Computed values

We ran r2SCAN+D3(BJ) on Hf2PtS6 (P-3m1, trigonal) and found that its unit-cell parameter a is 3.597 Å and its c lattice constant is 16.96 Å.

When a neutral vacant selenium site in La2PtSe (P63/mmc, hexagonal) (pure-element reservoirs, 32-atom supercell) is calculated with HSE06 hybrid DFT (remark: doubtful: it includes the strain energy of another functional's geometry), the E_f is 4.44 eV.

When Hf2ZrTiO8 (Pm, monoclinic) is calculated with LAK, the computed largest eigenvalue gap in the neighborhood of the Fermi level is 2.857 eV and the computed ε(lowest unoccupied) − ε(highest occupied) is 2.857 eV.

We ran DFT-LDA on a neutral vacant palladium site in Zr4RuPd (P4/mmm, tetragonal) (pure-element reservoirs, 24-atom supercell) (remark: doubtful: it includes the strain energy of another functional's geometry) and found that its E_f is 2.52 eV.